hexagonal Ti3Sn by LDA (remark: doubtful: it includes the strain energy of another functional's geometry) → formation energy -0.34 eV per atom
orthorhombic Co3 Ir2 Ni3 (Pmn21, #31), 2:2 superlattice by SevenNet-0 (machine-learned potential) → formation energy 0.05 eV per atom
trigonal Br4 H2 Lu1 Sc1 (P-3m1, #164), 2:2 superlattice by PET-OMAD-S+D3(BJ) (machine-learned potential) → formation energy -1.60 eV per atom
orthorhombic Co1 Ge1 (Pnma, #62) by PBEsol → formation energy -0.28 eV per atom
Zr2V2GeSi (P4mm) by LAK (remark: doubtful: it includes the strain energy of another functional's geometry) → formation energy -0.74 eV per atom
tetragonal Ga1 Nb1 W1 (I4mm, #107) by RPA@r2SCAN → formation energy -0.08 eV per atom
Ti3Pt (Pm-3m) by r2SCAN → formation energy -0.54 eV per atom
epsilon-Ag3Sn (Pmmn) by r2SCAN → formation energy 0.02 eV per atom [lab value: formation enthalpy -0.0435 eV/atom (298 K)]
tetragonal Al3 Co2 Mo1 (P4/mmm, #123) by SevenNet-l3i5 (machine-learned potential) → formation energy -0.45 eV per atom
hexagonal Mo1 N2 Nb1 (P63/mmc, #194) by PBEsol → formation energy -0.98 eV per atom
tetragonal Au1 In4 Rh1 (P4/mmm, #123) by r2SCAN-L → formation energy -0.31 eV per atom
monoclinic Ir5 Pd5 Ta2 (P2/c, #13), 2:2 superlattice by OFR2 (remark: doubtful: it includes the strain energy of another functional's geometry) → formation energy -0.34 eV per atom
tetragonal Mn1 Nb2 Zr1 (P4/mmm, #123) by LDA (remark: doubtful: it includes the strain energy of another functional's geometry) → formation energy 0.05 eV per atom
CsKCeI5Br (Cm), 1 + 1 superlattice by r2SCAN → formation energy -1.75 eV per atom
Co3Ni3Pt2 (Pmmm), 1 + 1 superlattice by r2SCAN → formation energy -0.10 eV per atom
Ta2Nb5V5 (P2/c), 2 + 2 superlattice by PBEsol → formation energy 0.04 eV per atom